Simulation summary

RPBE//r2SCAN+rVV10 predicts that the removal of one surface atom as SiH4(g) on Si(110):H (one H atop each top-layer Si atom) at an added H coverage of 1.6 per nm² (1.25 nm² cell) (remark: not checked against measurements; a rebuilt layer, which a real surface needn't reach; an upper bound) has a removal energy (at the easiest site found, with any ligands taken from the surface) of 1.58 eV.